Simulation summary

Within r²SCAN, the (112) Mn5B3 surface (I4/mcm) is found to have a surface energy per unit area of 2.76 J/m^2.

Within r²SCAN, PrFe4B4 (P42/n) is found to have a bulk modulus B of 156 GPa.

Within r²SCAN, NaMoN2 (Pbca) (remark: the magnetic order is undecided) is found to have a maximum atomic magnetic moment μ_max of 0.30 μB, a μ0M of 0.00 T, an abs(P(EF)) of 0.00 % and an energy gain of the FM state over the most stable alternative spin configuration of -2 meV per magnetic atom.

Within r²SCAN, Cd4B6O13 (I-43m) is found to have a net spin moment of 0.00 μ_B/atom.

CuGeAsSe (R3m) was studied in r²SCAN, where its lowest antisite pair formation energy equals 0.83 eV.

lanthanum oxyselenide (La2O2Se) (P-3m1) was studied in r²SCAN+rVV10 (remark: no self-trapped carrier was found), where its self-trapped hole (STH) binding energy equals 0.00 eV.

Within r²SCAN+rVV10, RuAsTe (P21/c) is found to have an elongation of the equilibrium crystal habit of 1.01, a flatness of the crystal's equilibrium form of 1.18, an area fraction of the dominant facet family in the Wulff shape of 28 %, a ⟨γ⟩_Wulff of 1.36 J/m^2, a nanoparticle formation energy (size 5 nm) of -0.272 eV/atom and a sphericity of the Wulff shape of 0.918.

the (20-21) ZrCo3B2 surface (P6/mmm) was studied in r²SCAN, where its work function equals 4.35 eV.